formula	symmetry	case	method	result
SnVO4	Cmmm	(1 0 0) surface plane, 13.0 Å thin film	PBEsol	EA 6.3 eV
SrCu2Sb2	P4/nmm	(100) surface, 6.8 Å film	PET-OMat-S (machine-learned potential)	surface energy γ 0.5 J m⁻²